Formula	Theory	Closest Pt contact distance at the base of the step [Å]	AIM atomic charge at the step's foot [e]	Magnitude of the Hirshfeld spin moment at the step's foot [μB]
isolated Au adatom at the B-type step (triangular microfacet) on Pt(111)	GGA-PBEsol	2.65	-0.02	0.00